monoclinic Mg5Pd6Sn(001) slab (P2/m), thickness t = 6.6 Å by r2SCAN -> work function 4.20 eV
tetragonal SrH4N2(110) slab (I4_1/amd), thickness t = 9.6 Å by PBEsol -> conduction band minimum below the vacuum level 1.87 eV